First-principles data

Compound	Space group	Case	Theory	Remark	Result
rhombohedral As4Ga3In4Sb3	R3m	-	MACE-MPA-0 (machine-learned potential)	-	lowest optical phonon at the zone centre (negative if imaginary) 22.79 cm⁻¹
monoclinic BCuS2	P21	under uniaxial strain of +1.5% in the [001] direction, other dimensions fixed	HSE06	-	mean distance to the nearest neighbour 1.928 Å; shortest distance from Cu to its first shell of neighbours 2.304 Å; longest distance from Cu to its first shell of neighbours 2.841 Å
monoclinic Hf3In4PbTe4	Pm	-	optB88-vdW	-	density of states within about 0.4 eV of the Fermi level 0.517 states/eV per atom
AgZnGaSe3	Cm	+1.5% uniaxial strain along [010], other dimensions held	HSEsol	-	calculated smallest direct gap 0.959 eV
orthorhombic Cl2F3ISi	Cmce	-	r²SCAN+rVV10	-	formation energy -2.0 eV per atom
hexagonal Bi2Ge3O9	P63/m	-1.2% (11-20) biaxial strain	PBEsol+D3	-	calculated band gap 2.9 eV
L12 Fe3Ga	-	-0.75% axial strain in the [111] direction	PBEsol	-	magnetic moment 1.7 μB per atom
rhombohedral CaCu2Ga	R-3m	fixed CaCu2Al cell	HSE06	-	elastic constant C13 14.03 GPa; elastic constant C33 75.30 GPa; elastic constant C44 15.60 GPa; Poisson's ratio (Hill average) 0.259; longitudinal speed of sound in a polycrystal 4.327 km/s; transverse speed of sound in a polycrystal 2.469 km/s
monoclinic C2H6Hg	P21/c	at 0.5 gigapascals	LDA	doubtful	hole mass (harmonic mean over directions) 2.409 m_e
orthorhombic B2CrNb	Amm2	-	OFR2	-	formation energy -0.6 eV per atom
WCoGe	Pnma	-	PBEsol	-	volume 13 Å³ per atom
tetragonal Cd2Ga2Y	I4/mmm	-	WC	doubtful: it includes the strain energy of another functional's geometry	formation energy -0.2 eV per atom
rhombohedral CoNiSi2Ti2	R3m	-	PBEsol	-	formation energy -0.4 eV per atom
trigonal Al3As2N	P3m1	-	MS1	doubtful: it includes the strain energy of another functional's geometry	formation energy -0.5 eV per atom
Co4PtAl5	P4/mmm	+0.8% biaxial strain in the (001) plane	optB88-vdW	-	calculated band gap 0.0 eV
monoclinic C2H12Ga2N2	P21/c	-	LDA	-	calculated smallest direct gap 4.517 eV